DFT (r2SCAN) gives the 197Au Mössbauer spectrum of MgAu2Al (Fm-3m) a Mössbauer quadrupole splitting of gold of 0.00 mm/s.

DFT (r2SCAN) gives Ba2Pt9Al16 (Immm) an absorptive part of the interband relative permittivity at 0.5 eV of 70, an absorptive part of the interband relative permittivity at 0.75 eV of 44, an absorptive part of the interband relative permittivity at 1 eV of 34, an absorptive part of the interband relative permittivity at 1.25 eV of 25, an absorptive part of the interband relative permittivity at 1.5 eV of 21 and an absorptive part of the interband relative permittivity at 2 eV of 11.

DFT (r2SCAN) gives LaInIrO6 (P-31c) a formation energy of -1.87 eV per atom.

DFT (r2SCAN) predicts that ScFeRh2 (P4/mmm) has a Sc 3d projected DOS at the Fermi level (states/eV per Sc atom) of 0.16, a Fe 3d projected DOS at the Fermi level (states/eV per Fe atom) of 0.46 and a Rh 4d projected DOS at the Fermi level (states/eV per Rh atom) of 0.35.

hybrid DFT (HSE06) gives RbAlP2Se7 (C2) a calculated E_g (direct) of 2.40 eV and a calculated energy gap including spin-orbit interaction of 2.39 eV.

DFT (r2SCAN) gives CaCuAuGa2 (I-4m2) an occupation n_3d per Cu atom of 9.7, a centre of gravity of the occupied Cu 3d states with respect to the Fermi energy of -3.04 eV, an occupation n_5d per Au atom of 9.6, a centre of gravity of the occupied Au 5d states with respect to the Fermi energy of -5.25 eV, an occupation n_4s per Ga atom of 1.4 and a centre of gravity of the occupied Ga 4s states with respect to the Fermi energy of -6.65 eV.

DFT (r2SCAN) gives EuOsIrSi2 (I-4m2) an occupation n_5d per Ir atom of 8.1, a centre of gravity of the occupied Ir 5d states with respect to the Fermi energy of -3.40 eV, an occupation n_3p per Si atom of 2.7 and a centre of gravity of the occupied Si 3p states with respect to the Fermi energy of -3.98 eV.

DFT (r2SCAN) gives Mg2AgZn2 (C2/c) an Ag 4d projected DOS at the Fermi level (states/eV per Ag atom) of 0.025 and a Zn 3d projected DOS at the Fermi level (states/eV per Zn atom) of 0.004.